Simulation summary

Calculations on acetic acid adsorbed on α-cristobalite SiO2(101) with 4.9 Si-CH3 per nm² (coverage 0.61 per nm², intact) with ωB97M-V//r2SCAN+rVV10 (remark: not checked against measurements) yield an E$_{ads}$ (negative for stable adsorption) of -0.50 eV. With GGA-PBEsol, we obtain for La,Y-codoped polar orthorhombic (Pca2_1) ZrO$_{2}$ with La on 3.12% and Y on 3.12% of the cation sites and compensating vacancies on 1.56% of the O sites (stress-free, one quasi-random Zr30LaYO63 cell, uniform polarization reversal through the tetragonal structure) (remark: not checked against measurements) a switching barrier E$_{b}$ of 34.6 meV per formula unit, a reaction energy of polarization switching, E$_{final}$ − E$_{initial}$, without dopant rearrangement of 23.4 meV per formula unit and a P$_{s}$ = ΔP/2 along the c axis of 48.1 μC/cm2. Calculations on La on the Pb site in Pb$_{2}$ZrTiO$_{6}$ in R3m, no. 160 (on the 3a site with 9 O neighbours at a mean 2.77 Å) with r²SCAN yield a lanthanum Bader net charge at a total defect charge of +1 of 2.20 e. With r2SCAN+rVV10, we obtain for the reaction Si-N + H2O → Si-OH + H-N of one molecule with one Si-N bond in amorphous SiN:H network in which H makes up 20% of the atoms (Si$_{44}$N$_{62}$H$_{26}$ cell) (at one 1.8 Å bond picked as typical, with the attacked Si bonded to 4 N, and the leaving N to 3 Si at angles of 113° and 140° to the bond, with the molecule beside it, before it reacts) (remark: the glass is a bond-switching model) an interatomic distance from the attacked Si center to the leaving-group N of 1.80 Å, a Si–O distance (attacked atom to the molecule's O) of 4.00 Å, an O–H distance (O from the molecule, H the transferred atom) of 0.98 Å and an interatomic distance between the departing N and the migrating H of 5.50 Å.